{"compound": "TiNbCN", "space_group": "P3m1", "system": "boron incorporated on the carbon sublattice, dopant: B, 25%", "method": "optB86b-vdW", "density of electronic states g(E) within roughly 0.4 eV on either side of the Fermi level [states/eV per atom]": 0.716}
{"compound": "wurtzite InSb", "space_group": "P63mc", "system": "(11-20) facet, 9.1 Å slab", "method": "GGA-PBE", "calculated smallest direct gap [eV]": 1.199, "experiment": "bulk InSb (cubic, F-43m): band gap 0.18 eV (300 K)"}